Computed values

Task: estimate the CCSD(T)//ωB97X-D3(BJ) result for the Cl-loss channel forming ScClBr⁻ in DEA to gaseous ScCl<sub>2</sub>Br (remark: not checked against measurements; spin-contaminated).
Answer: thermochemical onset at 0 K 3.63 eV

Q: What does transition-state theory on r2SCAN+rVV10 give for the reaction O-H* + MoCp2H2 → O-MoH2(C5H5)* + CpH (MoCp2H2 = bis(cyclopentadienyl)dihydridomolybdenum) on O-terminated TiN(111) with 1 ML O on the sites of the next N layer and H on 1/3 of the O atoms (surface cell area 0.93 nm², p = 10 Pa) (remark: this method missed its lab check on sticking probabilities; a higher saddle may lie on the way; a lower path may exist; with estimated vibrations)?
A: The base-10 logarithm of the per-site net rate in s⁻¹ at 150 °C, assuming no competing reactions is -18.6, the base-10 logarithm of the per-site net rate in s⁻¹ at 250 °C, assuming no competing reactions is -15.2, the base-10 logarithm of the per-site net rate in s⁻¹ at 350 °C, assuming no competing reactions is -12.9 and the base-10 logarithm of the per-site net rate in s⁻¹ at 450 °C, assuming no competing reactions is -11.2.